D023 TiAl3 [I4/mmm], (114) surface, ending in TiAl3 over TiAl3 | r2SCAN meta-GGA | mean tensile surface stress (τ11 + τ22)/2: 2.3 N/m
Pd2 Si1 [Pnma, No. 62], (100) facet, Pd termination above Pd and 2 Si | r2SCAN meta-GGA | mean tensile surface stress (τ11 + τ22)/2: 0.9 N/m
Ca3 Ge4 Ir4 [I-43m, No. 217], (110) facet, half a layer of Ca termination above Ge | r2SCAN meta-GGA | mean tensile surface stress (τ11 + τ22)/2: 1.0 N/m
Sr3GaP3 [Cmce], (001) surface, ending in Sr over 2 Sr | r²SCAN+rVV10 | mean tensile surface stress (τ11 + τ22)/2: 0.8 N/m
O2 Rb2 [Immm, No. 71], (011) facet, Rb termination above O | r2SCAN meta-GGA (remark: The ionisation energy lies outside the usual range, so it may be wrong) | mean tensile surface stress (τ11 + τ22)/2: 0.6 N/m
BaInNbO5 [C2/c], (110) surface, ending in O over Ba | r2SCAN meta-GGA | mean tensile surface stress (τ11 + τ22)/2: 0.0 N/m
Bi2 Sb1 Te3 Y6 [C2/m, No. 12], (11-2) facet, Bi2 Sb1 Te3 Y6 termination above Bi2 Sb1 Te3 Y6 | r²SCAN+rVV10 | mean tensile surface stress (τ11 + τ22)/2: 1.3 N/m
B2 Ni3 Zn1 [C2/m, No. 12], (001) facet, Zn termination above Ni | r2SCAN meta-GGA | mean tensile surface stress (τ11 + τ22)/2: 1.4 N/m
O2 Sc5 [C2/c, No. 15], (331) facet, O2 Sc5 termination above O2 Sc5 | r2SCAN meta-GGA | mean tensile surface stress (τ11 + τ22)/2: 1.2 N/m
NiAs-type CrSb, (0001) facet, half a layer of Sb termination above Cr | r2SCAN meta-GGA | mean tensile surface stress (τ11 + τ22)/2: 0.1 N/m
Cu2 Hf3 Se8 Tl2 [C2/m, No. 12], (20-1) facet, Tl termination above Se | r²SCAN+rVV10 | mean tensile surface stress (τ11 + τ22)/2: 0.1 N/m
La5Sn2O12 [C2/m], (11-2) surface, ending in O over SnO4, O and 5 La | r2SCAN meta-GGA | mean tensile surface stress (τ11 + τ22)/2: 1.1 N/m